{"compound": "clean TiN(100)", "system": "reaction MoCl5 → MoCl5* (between the inhibitors) at a full inhibitor layer of aniline (bound by aniline → C6H6N* + ½ H2; 4.5 per nm²), 1.78 nm² cell", "method": "rev-vdW-DF2//r2SCAN+rVV10", "remark": "not checked against measurements; its electronic state is in doubt; the adsorbed precursor is ionized, so this holds only at about one per cell; the top may be a constrained point on the way into the layer", "activation barrier (from the adsorbed state) [eV]": 1.50}
{"compound": "α-cristobalite SiO2(101) with 4.9 single silanols per nm²", "system": "reaction O-H* + SiMe3(NHSiMe3) → O-SiMe3* + SiMe3(NH2) (first ligand exchange), 1.63 nm² cell", "method": "rev-vdW-DF2//r2SCAN+rVV10", "remark": "r2SCAN+rVV10 missed its lab check on barriers", "activation barrier (from the adsorbed state) [eV]": 0.75, "transition-state energy (relative to the separated reactants) [eV]": -0.08, "reverse barrier (from the adsorbed products) [eV]": 1.05, "overall barrier (largest rise from any state to a later one, desorption included) [eV]": 0.75}
{"compound": "(0001)-oriented 4H-SiC with an otherwise H-saturated surface", "system": "reaction SiH3* + H* → SiH2* + H2(g) (elimination from an adsorbed fragment; the group's H leaves with the other site's H, and its Si atom bonds to that site) at two neighbouring top atoms (Si-SiH3 and Si-H), 0.98 nm² cell", "method": "HSE06-D3(BJ)//r2SCAN+rVV10 with a CCSD(T) cluster correction", "remark": "not checked against measurements", "activation barrier [eV]": 3.37, "reverse barrier (from the adsorbed products) [eV]": 1.79}
{"compound": "Si0.5Ge0.5(100)-2×1 capped with one H per dimer atom", "system": "etch step (*Ge)2(*SiH)GeH + HF(g) + H2O(g) → (*Ge)2(*SiH)GeF + H2(g) + H2O(g) (HF replacing H, with H2O as the proton's relay), 1.22 nm² cell", "method": "rev-vdW-DF2//r2SCAN+rVV10", "remark": "r2SCAN+rVV10 missed its lab check on barriers; one random arrangement of the alloy", "activation barrier (from the adsorbed state) [eV]": 1.29, "transition-state energy (relative to the separated reactants) [eV]": 0.62, "reverse barrier (from the adsorbed products) [eV]": 1.47, "overall barrier (largest rise from any state to a later one, desorption included) [eV]": 1.29}
{"compound": "model native oxide of W: a-WO3, 4.1 OH nm⁻²", "system": "reaction RuO4 → RuO4 (which only trades O with the surface, and is left with no bond to it), 1.46 nm² cell", "method": "optB88-vdW//r2SCAN+rVV10", "remark": "r2SCAN+rVV10 missed its lab check on barriers; one patch of a glass that a learned potential made; the saddle covers only part of the step; the saddle may be that of another motion", "activation barrier (from the adsorbed state) [eV]": 1.17, "transition-state energy (relative to the separated reactants) [eV]": 0.48}
{"compound": "bare silicon (001) wafer surface, 2×1 reconstructed", "system": "reaction PH3(g) → PH2* + H* (dissociative adsorption) at facing atoms of two dimer rows (bare Si and bare Si), 2.36 nm² cell", "method": "r2SCAN+rVV10", "remark": "this method missed its lab check on barriers; a state with two lone dangling bonds may have a lower, spin-polarized form", "activation barrier (from the adsorbed state) [eV]": 0.38, "transition-state energy (relative to the separated reactants) [eV]": -0.92, "reverse barrier [eV]": 1.28}
{"compound": "otherwise bare Ge(001)-(2×1)", "system": "reaction GeH3* → GeH2* + H* (decomposition of an adsorbed fragment; the group's H moves to a surface Ge atom that is bonded to its site, and its Ge atom bonds to a surface Ge atom that is bonded to its site) at neighbouring atoms of two dimers in one row (Ge-GeH3 and Ge-H), 2.56 nm² cell", "method": "rev-vdW-DF2//r2SCAN+rVV10", "remark": "r2SCAN+rVV10 missed its lab check on barriers; a state with two lone dangling bonds may have a lower, spin-polarized form", "activation barrier [eV]": 0.47, "reverse barrier [eV]": 0.26}
{"compound": "bare W(110)", "system": "reaction OctPO3H2 → C8H18O3P* + H* (by O-H scission; OctPO3H2 = octylphosphonic acid), 1.48 nm² cell", "method": "rev-vdW-DF2//r2SCAN+rVV10", "remark": "r2SCAN+rVV10 missed its lab check on barriers; crowded by its periodic images", "activation barrier (from the adsorbed state) [eV]": 0.21, "transition-state energy (relative to the separated reactants) [eV]": -1.93}
{"compound": "BPSG dielectric containing three boron and two phosphorus atoms per 14 silicon atoms (represented by Si28B6P4O75)", "system": "reaction P=O + NH3 → P(NH2)-OH of one molecule with one P=O bond, at one 1.46 Å bond picked for a low product, with the attacked P bonded to 4 O, and the double bond's O to 1 P", "method": "PBE0-D3(BJ) on r2SCAN+rVV10 geometries", "remark": "barely checked against measurements; the glass is a bond-switching model; other bonds change too; probably about 0.2 eV too low, to judge by coupled cluster on molecules; includes the molecule's move from another atom, where it may react more easily", "activation barrier (from the molecule's lowest state beside the bond) [eV]": 3.49}
{"compound": "unpassivated Ti(0001) surface", "system": "reaction MoCl5 → MoCl4* + Cl* (dissociative adsorption), 1.19 nm² cell", "method": "rev-vdW-DF2//r2SCAN+rVV10", "remark": "r2SCAN+rVV10 missed its lab check on barriers; its electronic state is in doubt; r2SCAN+rVV10's magnetism here may be an artefact", "activation barrier (from the adsorbed state) [eV]": 0.08, "transition-state energy (relative to the separated reactants) [eV]": -8.85, "reverse barrier [eV]": 1.92}
{"compound": "amorphous HfO2 (6.7 F nm⁻²)", "system": "ligand transfer F* + Si(CH3)4 → CH3* + SiF(CH3)3, which hands CH3 to a top Hf atom (originally bonded to 5 F and 1 O), 1.19 nm² cell", "method": "r2SCAN+rVV10", "remark": "this method missed its lab check on barriers; one patch of a glass that a learned potential made; the surface is metastable, as it has a lower form", "activation barrier (from the adsorbed state) [eV]": 1.95, "transition-state energy (relative to the separated reactants) [eV]": 1.28, "reverse barrier (from the adsorbed products) [eV]": 1.07, "overall barrier (largest rise from any state to a later one, desorption included) [eV]": 1.95}
{"compound": "clean strained Si(001)-(2×1), ε_∥ = −1.5%", "system": "reaction P (second layer) + Si (top layer) → P (top layer) + Si (second layer) (direct exchange between the top two layers; the two bonded atoms swap places directly, with no adatom or vacancy to help), 2.29 nm² cell", "method": "HSE06-D3(BJ)//r2SCAN+rVV10", "remark": "not checked against measurements; a higher saddle may lie on the way; its electronic state is in doubt", "activation barrier [eV]": 1.45, "reverse barrier [eV]": 2.17, "overall barrier (largest rise from any state to a later one) [eV]": 1.45}
{"compound": "a-Si3N4 with 4.3 NH2/nm² and 4.3 NH/nm²", "system": "reaction N-H* + SiH3Me → N-SiH2Me* + H2 (SiH3Me = methylsilane), 1.16 nm² cell", "method": "HSE06-D3(BJ)//r2SCAN+rVV10", "remark": "r2SCAN+rVV10 missed its lab check on barriers; its edge-sharing tetrahedra may be unusually reactive; one patch of a glass that a learned potential made; the slab has a lower form", "activation barrier (from the adsorbed state) [eV]": 1.42, "transition-state energy (relative to the separated reactants) [eV]": 0.90}
{"compound": "hydroxylated rutile SnO2(110) at terminal and bridging OH coverages of 4.7 and 4.7 per nm²", "system": "reaction O-H* + InCl3 → O-InCl2* + HCl (first ligand exchange), 1.29 nm² cell", "method": "ωB97M-V//r2SCAN+rVV10", "remark": "r2SCAN+rVV10 missed its lab check on barriers; other bonds change too; sensitive to the slab's thickness", "activation barrier (from the adsorbed state) [eV]": 1.21, "transition-state energy (relative to the separated reactants) [eV]": -0.65, "reverse barrier (from the adsorbed products) [eV]": 0.23, "overall barrier (largest rise from any state to a later one, desorption included) [eV]": 1.23}
{"compound": "bare germanium (001) wafer surface, 2×1 reconstructed", "system": "reaction Al (second layer) + Ge (top layer) → Al (top layer) + Ge (second layer) (direct exchange between the top two layers; the two bonded atoms swap places directly, with no adatom or vacancy to help), 2.56 nm² cell", "method": "RPBE//r2SCAN+rVV10", "remark": "not checked against measurements; its electronic state is in doubt", "activation barrier [eV]": 0.79, "reverse barrier [eV]": 1.11}
{"compound": "clean (110) facet of Mo", "system": "reaction PhNMe2 → C8H10N* + H* (by C-H scission; PhNMe2 = N,N-dimethylaniline), 1.12 nm² cell", "method": "RPBE//r2SCAN+rVV10", "remark": "r2SCAN+rVV10 missed its lab check on barriers", "activation barrier (from the adsorbed state) [eV]": 1.01, "transition-state energy (relative to the separated reactants) [eV]": 0.05}